At the transition-state theory on r2SCAN+rVV10 level, H2 adsorbed on a full inhibitor layer of 1,2,4-triazole (bound by triazole → C2H2N3* + ½ H2; 5.6 per nm²) on TiN(100) (clean surface) (lateral cell area 1.78 nm², under 10 Pa of gas) (remark: this method missed its lab check on layers' densities and losses) shows a log10 of the equilibrium fractional coverage by the intact molecule, ignoring reactions (250 °C) of -7.9.
According to r2SCAN+rVV10, H2 adsorbed on a full inhibitor layer of CF3COOH (bound by CF3COOH + OH* → C2O2F3* + H2O; 3.4 per nm²) on amorphous SiO₂ surface with an OH density of 4.1 nm⁻² (surface cell area 1.45 nm²) (remark: one patch of a glass that a learned potential made; the slab has a lower form) has a change in the cell's dipole moment on adsorption (positive if its positive end points outward) of 0.01 e Å, a zero-point correction to the adsorption energy of 0.05 eV and a harmonic entropy of adsorption (250 °C, 1 bar) of -70 J/(mol K).
At the transition-state theory on rev-vdW-DF2//r2SCAN+rVV10 level, bis(ethylcyclopentadienyl)ruthenium adsorbed on a full inhibitor layer of 1,3-diisopropylimidazol-2-ylidene (bound by IiPr → C9H15N2* + ½ H2; 1.9 per nm²) on clean Ru(0001) (surface cell area 1.57 nm²) (remark: not checked against measurements; with estimated vibrations) shows a log10 of the rate constant of molecular desorption in s⁻¹ (150 °C) of 12.7.
According to transition-state theory on rev-vdW-DF2//r2SCAN+rVV10, HfCl4 adsorbed on a full inhibitor layer of butanethiol (bound by BuSH + OH* → C4H9S* + H2O; 5.8 per nm²), less one molecule per cell, on OH-terminated hexagonal La₂O₃(0001) at a coverage of 10.0 OH nm⁻² (lateral cell area 1.20 nm², under 10 Pa of gas) (remark: not checked against measurements; the slab has a lower form; the surface has many forms, and lower ones may exist; with estimated vibrations) has a log10 of the equilibrium fractional coverage by the intact molecule, ignoring reactions (250 °C) of -8.7.
According to transition-state theory on rev-vdW-DF2//r2SCAN+rVV10, the reaction Ru(EtCp)2 → Ru(EtCp)* + EtCp* (Ru(EtCp)2 = bis(ethylcyclopentadienyl)ruthenium) at a full inhibitor layer of butyltrihydroxysilane (bound by Si(nBu)(OH)3 → SiC4H11O3* + ½ H2; 5.4 per nm²) on clean Cu(111) (lateral cell area 1.48 nm², under 10 Pa of gas) (remark: not checked against measurements; a surface atom is drawn up, over an unknown barrier; from a constrained structure, not a true saddle; the reference layer relaxed to a lower form; with estimated vibrations) has a log10 of the rate constant of the reaction from the adsorbed state in s⁻¹ (250 °C) of -29.2.
At the optB88-vdW//r2SCAN+rVV10 level, the reaction MoOCl4 → MoCl4* + O* on NiAl(110) (clean surface) (surface cell area 0.92 nm²) (remark: not checked against measurements) shows a reaction energy (from the separated reactants to the adsorbed products) of -3.16 eV.
According to r2SCAN+rVV10, the reaction Si-H* + MoF6 → Si-MoF5* + HF on 4H-SiC(0001), with one H on each top Si atom (0.98 nm² cell) (remark: this method missed its lab check on barriers; an electron probably moves on adsorption; its electronic state is in doubt; on the hexagonally stacked one of this polytype's two terraces) has an activation barrier (from the adsorbed state) of 2.43 eV.
According to optB88-vdW//r2SCAN+rVV10, the reaction SiMe3(NMe2) → SiMe3* + NMe2* (SiMe3(NMe2) = (dimethylamino)trimethylsilane) on bare β-Mo2N(001) (surface cell area 1.44 nm²) (remark: not checked against measurements; its electronic state is in doubt; r2SCAN+rVV10's magnetism here may be an artefact; the path was followed in a higher electronic state; the slab has a lower form) has a reaction energy (from the separated reactants to the adsorbed products) of -1.19 eV.